Calculations on the reaction BH3(g) + H* → BH2* + H2(g) (exchange with a surface group; the two bonds swap partners) at a surface Si atom on Si(110) surface covered with adsorbed hydrogen (surface supercell of 1.25 nm²) with r2SCAN+rVV10 yield a length of the new B-Si bond in the product of 1.96 Å.